Simulation summary

[r2SCAN] InPd2 (100) in Pnma: surface energy = 1.27 J/m²